DFT results

| crystal | space group | method | magnetization M [Bohr magnetons per atom] |
|---|---|---|---|
| Zr2CN | R-3m | DFT (r2SCAN) | 0.00 |
| Na2AgBi | P6_3/mmc | r2SCAN+rVV10 | 0.00 |
| SrPtP | P-6m2 | DFT (r2SCAN) | 0.00 |
| HgIn2Te2Cl4 | P2/m | optB86b-vdW | 0.00 |
| CsRh2P2 | I4/mmm | r2SCAN+rVV10 | 0.00 |
| RbScO2 | P6_3/mmc | hybrid DFT (HSE06) | 0.00 |
| TlAuHfTe3 | P21/m | DFT (r2SCAN) | 0.00 |
| Cs2AgBi | Cmcm | r2SCAN+rVV10 | 0.00 |